tetragonal BrCl2CsSr in P4mm was studied in PET-MAD-S 1.6 (machine-learned potential), where its E_form equals -2.6 eV per atom.
Within DFT-r2SCAN, a neutral chlorine monovacancy in tetragonal Cl4Th in I41/amd (30-atom cell) is found to have a mean outward relaxation of the nearest neighbours around the defect of -0.291 Å and a largest displacement of a host atom of 1.554 Å.
a (100)-oriented orthorhombic HfO4V surface in Cmmm (9.8 Å film) was studied in DFT-PBEsol, where its mean distance to the closest neighbouring atom equals 1.902 Å, its film thickness (nucleus to nucleus) equals 9.157 Å and its min. internuclear distance equals 1.799 Å.
Arsenic substituting for carbon (site 1 of 3) in 6H-CSi (1 in 24) was studied in DFT-PBE (remark: doubtful: it includes the strain energy of another functional's geometry), where its energy of substitution equals 4.2 eV.
Within DFT-PBE, a (100)-oriented tetragonal Ga5Mo2 surface in P4/mbm (4.6 Å film) is found to have a mean distance to the closest neighbouring atom of 2.551 Å, a film thickness (nucleus to nucleus) of 4.642 Å and a min. internuclear distance of 2.513 Å.
Within SCAN, zinc substituting for palladium in tetragonal Co2PdPtSi2 in P-4m2 (1 in 4) is found to have an average DOS within approximately ±0.4 eV of the Fermi level of 0.378 states/eV per atom.
Boron substituting for nitrogen (next to 2 Hf and 4 Zr) in tetragonal ordered Hf0.5Zr0.5N in P4/mmm (1 in 16) was studied in DFT-PBEsol (remark: doubtful), where its energy of substitution equals 2.4 eV.
Within PET-MAD-S 1.6 (machine-learned potential), orthorhombic HfMoP2 in Imm2 is found to have a mean atomic volume of 16 A^3/atom.